Task: estimate the r²SCAN result for an O vacancy near the interface of orthorhombic Hf₀.₅Zr₀.₅O₂(100) on amorphous Al₂O₃ (0.7 Å into the amorphous Al2O3 from interface 1, total charge 0, reaction: the O vacancy + H2 → 2 H on its cations) (remark: one path at one site in one model; may include a change elsewhere in the stack; only H's modes are counted, with one too many at the saddle; not checked against measurements).
Answer: ΔZPE of the forward barrier for H -0.044 eV, ZPE(TS) − ZPE(initial state), D isotope -0.031 eV, ZPVE correction to the reverse reaction barrier with H -0.055 eV, zero-point energy correction to the reverse barrier for deuterium -0.039 eV, zero-point energy contribution to ΔE of reaction, with hydrogen 0.011 eV and change in reaction energy due to zero-point energy, deuterated 0.008 eV